DFT (r2SCAN) gives HAsO₂ [Iba2] a calculated bandgap energy of 4.14 eV.

DFT (r2SCAN) gives SrCeCu₂O₄ [C2/c] a calculated bandgap energy of 1.35 eV.

hybrid DFT (HSE06) gives CuBeBr3 [P42/mnm] a calculated bandgap energy of 4.13 eV.

DD-r2SCANH with spin-orbit coupling gives ordered Cs₀.₂₅Li₀.₇₅F [P6̄2c] a calculated bandgap energy of 11.64 eV.

DFT (r2SCAN) predicts that Lu2OsIr [Fm-3m] has a calculated bandgap energy of 0.00 eV.

evGW0 predicts that TaOF₃ [Cmcm] has a calculated bandgap energy of 6.30 eV.

DFT-PBE gives BaY₂Au₃Si₃ [P6̄m2] a calculated bandgap energy of 0.00 eV.

DFT (r2SCAN) gives CrVO₅ [Cm] a calculated bandgap energy of 1.79 eV.

DFT-PBE predicts that Th₃Ga₂ [P4/mbm] has a calculated bandgap energy of 0.00 eV.

hybrid DFT (HSE06) predicts that TlYO₃ [R3̄] has a calculated bandgap energy of 2.91 eV.

r2SCAN+rVV10 predicts that Ti₂Sb [I4/mmm] has a calculated bandgap energy of 0.00 eV.

hybrid DFT (HSE06) gives NiPdO₄ [P2/m] a calculated bandgap energy of 0.61 eV.